According to MACE-MPA-0 (machine-learned potential), LiCaLaHf3O9 [P3m1] has a volume of 14 Å³/atom.